formula	space group	system	functional	remark	isotropic ¹⁷⁷Hf hyperfine coupling a [MHz]	axial ¹⁷⁷Hf hyperfine coupling b (A∥ = a + 2b) [MHz]
monoclinic hafnium oxide	P2_1/c, monoclinic	Si_Hf-Ca_Hf, charge -1, spin 1/2, about C1 symmetry, nucleus: Hf with 7 O at 2.02 to 2.33 Å, 3.54 Å from the atom with the most spin	DD-PBE0 on HSE06 geometries	this charge is never the stable one; the isotropic part lacks core polarization	-9.52	0.70